DFT results

| Crystal | Symmetry | Method | Bulk elastic modulus [GPa] | expt. |
|---|---|---|---|---|
| rhombohedral RbInBr₂ | R3̄m | r2SCAN+rVV10 | 19 | - |
| tetragonal Ca₂SbH | P4/nmm | r²SCAN | 45 | - |
| monoclinic As₂Cl | C2/m | r2SCAN+rVV10 | 20 | - |
| tetragonal NbSe₄ | P4/mcc | r²SCAN | 56 | - |
| triclinic ordered AgI₁.₅Br₀.₅ | P1̄ | r2SCAN+rVV10 | 25 | - |
| hexagonal InZr₄N₃ | P6₃/mmc | r²SCAN | 184 | - |
| trigonal dimagnesium silicate | P3̄m1 | r²SCAN | 125 | Mg2SiO4 (forsterite, Pnma): bulk modulus = 128.6 GPa (298 K, adiabatic) |
| cubic Mg₃Al | Pm3̄m | r²SCAN | 49 | - |